First-principles data

When ZrAuCuSn [Pmmm] is calculated with DFT (PBEsol), the ΔHf is -0.36 eV/atom. We ran DFT (r2SCAN) on NaMgAu2In2 [P-3m1] and found that its calculated density is 8.835 g/cm3, its average nearest-neighbor distance is 2.876 Å, its lattice constant a is 4.745 Å, its lattice constant c is 6.466 Å and its mean Na-site bond distance (CN = 14) is 3.229 Å. When YAlSi2O7 [C2] is calculated with r²SCAN+rVV10, the theoretical minimum direct energy gap is 5.640 eV. When Ba4P2O [Cmce] (ε_biax = +1% in the (001) plane, all other strains zero) is calculated with DFT (PBEsol) (remark: without LO-TO splitting), the ω_max(Γ) is 376 cm⁻¹. When zirconium monogermanide [Fm-3m] is calculated with DFT (r2SCAN) (remark: without LO-TO splitting), the ω_max(Γ) is 244 cm⁻¹. We ran DFT (PBEsol) on Mn3Si [Pm-3n] (on the lattice of Mo3Si) (remark: without LO-TO splitting) and found that its ω_max(Γ) is 268 cm⁻¹. We ran PET-OMAD-S+D3(BJ) (machine-learned potential) on InGa5Se5S [Cm] (remark: without LO-TO splitting) and found that its ω_max(Γ) is 325 cm⁻¹. When In2HfZn3 [P4/mmm] is calculated with r²SCAN+SOC, the average volume per atom is 19.0 Å3/atom. We ran MS-B86bl on NiWF6 [R-3] (remark: doubtful: it includes the strain energy of another functional's geometry) and found that its ΔHf is -1.86 eV/atom. We ran optB88-vdW on RuNiCu [P3m1] and found that its ΔHf is 0.16 eV/atom. We ran r²SCAN+D3(BJ) on Lu2B2O4SeS [Cm] (remark: doubtful: it includes the strain energy of another functional's geometry) and found that its ΔHf is -2.70 eV/atom. We ran DFT (PBEsol) on AuSn2Sb [R-3m] (+3% biaxial strain in the (0001) plane, other dimensions held) and found that its lowest zone-center optical phonon frequency (negative if imaginary) is 61.07 cm⁻¹. When CaSn2Se3 [I4/mmm] is calculated with hybrid DFT (HSE06), the average volume per atom is 27.0 Å3/atom. When Ba2CuZn [R3m] (at a pressure of 1.5 GPa) is calculated with hybrid DFT (HSE06) (remark: without LO-TO splitting), the ω_max(Γ) is 153 cm⁻¹. When InAlPSb [Pmm2] (at 6 GPa) is calculated with r²SCAN+D4, the average volume per atom is 24.9 Å3/atom. We ran rVV10 on YFClI [R3m] and found that its electron effective mass is 0.85 m_e.